DFT results

Within crystal optics for second-harmonic generation (r2SCAN's bands, shifted to HSE06's gap), monoclinic NaPS3 in Cc (wavelength: 1550) is found to have a birefringent walk-off at the best phase-matching orientation for a 1550 nm pump of 4.7 deg, a refractive-index anisotropy at 1550 nm of 0.161 and a short-wavelength phase-matching limit of the SHG output of 376 nm.